We ran hybrid DFT (HSE06) on HfTaIn4 (P4/mmm) (-1% biaxial strain in the (001) plane) and found that its lowest optical phonon at the zone centre (negative if imaginary) is 62.06 cm⁻¹.
When Ba<sub>2</sub>NCl (R-3m) is calculated with PET-OMAD-S (machine-learned potential), the volume is 27 Å³/atom.